DFT results

[LDA] YScN2 (P-1) (remark: doubtful: it includes the strain energy of another functional's geometry): energy relative to the C2/m ordering = 4.054 meV/atom
[PET-OMAD-S (machine-learned potential)] PtSSe (P1) (remark: doubtful: it includes the strain energy of another functional's geometry): energy relative to the C2/m ordering = 1.476 meV/atom
[GFN1-xTB (tight binding)] Pb3Se2Te (C2/m), Immm configuration: energy relative to the C2/m ordering = 16.95 meV/atom
[HSE06] ordered Sc0.2Ga0.4Al0.4N (P1) (remark: doubtful: it includes the strain energy of another functional's geometry): energy relative to the C2/m ordering = 12.67 meV/atom
[PBE] Ti2CrN3 (Immm) (remark: doubtful: it includes the strain energy of another functional's geometry): energy relative to the C2/m ordering = -19.37 meV/atom
[PBEsol] ordered Mg0.5Zn0.5O (C2/c): energy relative to the C2/m ordering = -0.053 meV/atom
[r2SCAN] ordered PbS0.5Te0.5 (C2/m), R-3m configuration (remark: doubtful: it includes the strain energy of another functional's geometry): energy relative to the C2/m ordering = -18.64 meV/atom
[LDA] Pb4AsTe2Br (P-1), P-1 configuration (remark: doubtful: it includes the strain energy of another functional's geometry): energy relative to the C2/m ordering = 0.332 meV/atom
[PBE] ordered PbS0.5Se0.5 (P-1), P-1 configuration (remark: doubtful: it includes the strain energy of another functional's geometry): energy relative to the C2/m ordering = 1.572 meV/atom
[MACE-MPA-0 (machine-learned potential)] AlTaO4 (C2/m), 65% unlike-species pairs, P-1 ordering: energy relative to the C2/m ordering = 61.17 meV/atom
[rigid-ion Morse (force field)] Li2CoTiO4 (P1), Cm configuration: energy relative to the C2/m ordering = -21.92 meV/atom